Computed values

formula; system; method; remark; result
a free-standing (100) film of 8 cation layers cut from tetragonal (P42/nmc) Hf0.5Zr0.5O2; indexed on a 3.6 × 3.6 × 5.2 Å cell, Hf and Zr in alternate planes, at +1.5% biaxial strain, bare; r²SCAN+rVV10; "not checked against measurements; the film left that phase as it relaxed, and what it became depends on the search"; "effective coordination number in cation layer 1 (counted from the surface, mean of both faces) 5.5; effective coordination number in cation layer 2 (counted from the surface, mean of both faces) 6.4; effective coordination number in cation layer 3 (counted from the surface, mean of both faces) 6.1; effective coordination number in cation layer 4 (counted from the surface, mean of both faces) 6.2"
t-HfO₂ (110) slab in vacuum (P42/nmc, 6 cation layers); indexed on a 3.6 × 3.6 × 5.2 Å cell, 1×2 cell, bare, held to its symmetry; r²SCAN+rVV10; "not checked against measurements; keeps its phase only while its symmetry is held"; "effective coordination number in cation layer 1 (counted from the surface, mean of both faces) 5.4; effective coordination number in cation layer 2 (counted from the surface, mean of both faces) 6.3; effective coordination number in cation layer 3 (counted from the surface, mean of both faces) 6.8"
slab model of the monoclinic ZrO₂ (100) surface (P21/c, free-standing, 4 cation layers); bare; r²SCAN+rVV10; not checked against measurements; "effective coordination number in cation layer 1 (counted from the surface, mean of both faces) 5.2; effective coordination number in cation layer 2 (counted from the surface, mean of both faces) 6.7"
substrate-free brookite-type TiO₂ film ((001) orientation, 6 cation layers); indexed on a 9.2 × 5.4 × 5.1 Å cell, with 2 × (O added as a peroxide) on each face per 50 Å² cell; r²SCAN+rVV10; not checked against measurements; "effective coordination number in cation layer 1 (counted from the face with the higher vacuum level) 4.8; effective coordination number in cation layer 2 (counted from the face with the higher vacuum level) 5.7; effective coordination number in cation layer 3 (counted from the face with the higher vacuum level) 5.8; effective coordination number in cation layer 4 (counted from the face with the higher vacuum level) 5.8; effective coordination number in cation layer 5 (counted from the face with the higher vacuum level) 5.7; effective coordination number in cation layer 6 (counted from the face with the higher vacuum level) 5.4"